SrIrP (space group P213), r2SCAN structure / r2SCAN / ballistic conductance per unit area across the (001) plane: 0.187 ×10¹⁵ S/m² / ballistic conductance per unit area across the (110) plane: 0.196 ×10¹⁵ S/m² / ballistic conductance per unit area across the (111) plane: 0.208 ×10¹⁵ S/m²
chlorotrimethylsilane on the clean Cu(100) surface, undissociated, 0.99 molecules/nm² / r²SCAN+rVV10 / total Bader charge summed over the adsorbate atoms, net of nuclear charge: -0.02 e / ΔΦ: -1.05 eV
AlH(CH₃)I on Al-terminated γ-TiAl(110) / r²SCAN+rVV10//rev-vdW-DF2 (remark: the same calculation in rev-vdW-DF2 missed its lab check; some starts fell apart, so it may be short-lived; the slab's lower magnetic state isn't used) / adsorption energy E_ads (negative = bound): -2.10 eV / reaction energy to form it from solid aluminum and gaseous CH₄, HI and H₂: -1.93 eV
TiN (space group Fm-3m), Pd on Ti's site at the coherent twin boundary through the cations on (111) / RPBE on r²SCAN geometries (remark: not checked against measurements; the reference site may not be converged; a lower structure may be missing) / segregation energy at the site closest to the fault plane (negative = bound): -0.343 eV